First-principles data

IrPdCuAl in F-43m, -1% uniaxial strain along [110]; MACE-MPA-0 (machine-learned potential); softest optical mode frequency at q = 0 (negative if unstable): 138.4 cm^-1